DFT results

tetragonal Zr₂SiGeO₈ (space group I-4m2) | QSGW | calculated smallest direct gap: 8.498 eV
tetragonal CaCu₂SiSe₄ (space group I-42m), constrained to the CaCu₂SiS₄ lattice | HSE06 hybrid DFT | calculated smallest direct gap: 2.488 eV
AlAsSe3 (space group C2/m) | SCAN0 | calculated smallest direct gap: 2.265 eV
trigonal BaTa₂Se₆ (space group P-31m) | HSE12s | calculated smallest direct gap: 1.778 eV | hole mass (harmonic mean over directions): 0.511 m_e | shear modulus (Hill average): 10.27 GPa | Young's modulus (Hill average): 28.08 GPa | elastic constant C11: 77.97 GPa | elastic constant C12: 45.43 GPa
tetragonal B₄P₂AsSb (space group P-4m2) | PBE0 | calculated smallest direct gap: 2.295 eV
triclinic Li₂CaMgBr₄Cl₂ (space group P1), +1% uniaxial deformation along [010] | M11 | calculated smallest direct gap: 10.64 eV
trigonal Al₃PSb₂ (space group P3m1), -0.8% uniaxial deformation along [0001] | HSE06 hybrid DFT | calculated smallest direct gap: 0.922 eV
arsenopyrite-type IrN₂, +1.5% uniaxial deformation along [100] | r2SCAN meta-GGA | calculated smallest direct gap: 1.092 eV
rhombohedral BaHfSe₃ (space group R-3c) | SOGGA11-X | calculated smallest direct gap: 3.019 eV
LaAuSe2 (space group Pnnm) | GW (G0W0 from r2SCAN) | calculated smallest direct gap: 2.271 eV
tetragonal B₂NP (space group P-4m2) | HSE06 hybrid DFT | calculated smallest direct gap: 2.269 eV
monoclinic BaHBrCl (space group Pm), +0.5% (001) biaxial strain | WC | calculated smallest direct gap: 5.321 eV
NaCaLaCl6 (space group P3) | HSE06 hybrid DFT | calculated smallest direct gap: 6.127 eV
Rb2LiAlF6 (space group P-3m1), -3% biaxial strain in the (11-20) plane, other dimensions held | HSE06 hybrid DFT | calculated smallest direct gap: 9.531 eV | energy relative to the unstrained cell: 6.634 meV/atom | mean in-plane stress, positive in tension: -2.545 GPa
Ca6Se3O2 (space group C2/m) | HSE06 hybrid DFT | calculated smallest direct gap: 1.063 eV
rhombohedral Sc₂In₂AlN₅ (space group R3m) | r2SCAN+D3(BJ)-ATM | calculated smallest direct gap: 2.719 eV